| Crystal | Symmetry | System | Theory | Remark | Theoretical VBM–CBM gap [eV] |
|---|---|---|---|---|---|
| CaSiH₆ | R3̄, #148 | - | LDA | - | 1.47 |
| MgTi2C | R-3m | +5.4% shear strain between [11-20] and [0001] | PBEsol | - | 0.00 |
| UPdSb₂ | P4/nmm, #129 | - | HSE12 | - | 0.00 |
| CoNi3Si2 | P-6m2 | - | HSE12s | - | 0.00 |
| Zn₃CdSn₂O₆ | P4mm, #99 | - | HSEsol | - | 0.86 |
| MgAu₂F₁₂ | P4̄m2, #115 | at p = 0.5 GPa | B3LYP | - | 3.53 |
| CrRh₅ | P4/mmm, #123 | ε_[100] = -2.4%, uniaxial | MS-B86bl | - | 0.00 |
| Sr2ZrTiO6 | P21/c | - | HSE06 | - | 4.24 |
| Rb₂SiSb₂ | Ibam, #72 | (010) biaxial strain, ε = +0.5% | r2SCAN | - | 0.85 |
| Ti₅RuFe₄ | P4/mmm, #123 | - | BEEF-vdW | - | 0.00 |
| C₂₆H₁₆O₂ | P2₁/c, #14 | - | HSE06+D3(BJ) | doubtful: the cell isn't fully relaxed | 2.60 |
| CsAlSe₂ | C2/c, #15 | - | TASK | - | 5.15 |